Compound  Symmetry  Theory  Remark  Result
La2PdPtO6  C2/m  r2SCAN  has imaginary modes  most imaginary phonon frequency -44 cm-1; highest phonon frequency 669 cm-1; highest longitudinal phonon frequency at gamma 669 cm-1
anti-Ruddlesden-Popper Sr$_{4}$Sb$_{2}$O  -  r²SCAN+rVV10  has imaginary modes  most imaginary phonon frequency -34 cm-1; highest phonon frequency 405 cm-1; highest longitudinal phonon frequency at gamma 348 cm-1
scandium iridium boride (ScIr$_{3}$B$_{2}$)  P6/mmm  r2SCAN  has imaginary modes  most imaginary phonon frequency -40 cm-1; highest phonon frequency 822 cm-1
copper titanium oxide (Cu$_{3}$TiO$_{4}$)  P2/m  r²SCAN+U  has imaginary modes  most imaginary phonon frequency -58 cm-1; highest phonon frequency 817 cm-1
barium strontium oxide (BaSrO$_{2}$)  P4/mmm  r2SCAN  has imaginary modes  most imaginary phonon frequency -27 cm-1; highest phonon frequency 451 cm-1; highest longitudinal phonon frequency at gamma 450 cm-1
TaCu$_{2}$SmSr$_{2}$O$_{8}$  P4/mmm  r2SCAN  has imaginary modes  most imaginary phonon frequency -197 cm-1; highest phonon frequency 1002 cm-1; highest longitudinal phonon frequency at gamma 747 cm-1
EuRbPO$_{4}$  Pnma  r2SCAN  has imaginary modes  most imaginary phonon frequency -55 cm-1; highest phonon frequency 1079 cm-1; highest longitudinal phonon frequency at gamma 1079 cm-1
strontium tungsten oxide (SrWO$_{4}$)  P4/nbm  r2SCAN  has imaginary modes  most imaginary phonon frequency -30 cm-1; highest phonon frequency 926 cm-1
Sb2Se2S  R3m  r²SCAN+rVV10  has imaginary modes  most imaginary phonon frequency -20 cm-1; highest phonon frequency 260 cm-1; highest longitudinal phonon frequency at gamma 260 cm-1
SrO2  Pnma  r2SCAN  has imaginary modes  most imaginary phonon frequency -26 cm-1; highest phonon frequency 884 cm-1
Ag2CrS2F  P-3m1  r2SCAN  has imaginary modes  most imaginary phonon frequency -25 cm-1; highest phonon frequency 342 cm-1
KPO3  Pnma  r2SCAN  has imaginary modes  most imaginary phonon frequency -52 cm-1; highest phonon frequency 1319 cm-1; highest longitudinal phonon frequency at gamma 1319 cm-1